An O atom (bonded to 4 In; 2.77 Å from the defect) at an O vacancy holding one H (charge -1; as H on metal; the missing O was bonded to 3 In; nearest metals Ga at 1.6 Å, In at 2.1 Å, In at 2.1 Å, In at 2.2 Å and In at 3.9 Å) in amorphous mixed oxide of indium, gallium and zinc in the atomic proportions 10:1:1 was studied in LAK on r2SCAN geometries (remark: such values missed their lab check; a learned potential made the glass; it may ionize in a larger cell; metals trap two of the electrons, and in HSE06 such forms are almost never as stable as charge +1), where its ¹⁷O C_Q equals 1.86 MHz.